{"compound": "MgHf2C", "space_group": "#160", "system": "Si substitutional on C, on 1 of 7 sublattice sites", "method": "MS0", "density of states within about 0.4 eV of the Fermi level [states/eV per atom]": 0.589}
{"compound": "CaPd2P2", "space_group": "#10", "system": "neutral P antisite on the Pd site (site 2 of 2), cell size N_atoms = 30", "method": "hybrid DFT (HSE06)", "density of states within about 0.4 eV of the Fermi level [states/eV per atom]": 0.254}